Computed values

crystal  space group  case  functional  remark  result
Ni2Co2Ti3ZrGe4  Pm, monoclinic  at 3 GPa  DFT (LDA)  -  DOS near EF (about ±0.4 eV) 0.746 states/eV per atom
In2Ga5P4Sb3  R3m, rhombohedral  -  MACE-MPA-0 (machine-learned potential)  without LO-TO splitting  highest optical phonon frequency at Γ 339 cm-1